Computed values

[PET-OMat-S (machine-learned potential)] δ-tungsten mononitride, in the unit cell of WC: lowest ω_opt(Γ) (< 0 if imaginary) = 351.3 cm⁻¹
[MACE-MPA-0 (machine-learned potential)] monoclinic ordered Si0.5Ge0.5 (#11), +2% equibiaxial strain in (001): energy difference ΔE with respect to the unstrained lattice = 8.576 meV atom⁻¹, mean in-plane stress (negative in compression) = 3.063 GPa
[GW (G0W0@PBE)] orthorhombic boron nitride (BN) (#42), uniaxially strained by +2% along [010]: calculated E_g = 5.08 eV [experiment: unstrained BN (phase not stated): band gap 5.8 eV (298 K)]
[GGA-PBE] tetragonal Sc3BN4 (#139): c33 = 587.0 GPa, c44 = 115.1 GPa, Poisson's ratio (Hill) = 0.228, longitudinal sound speed in the polycrystalline material = 9.043 km/s, polycrystalline transverse sound velocity = 5.371 km/s, Debye temperature (elastic) = 805.0 K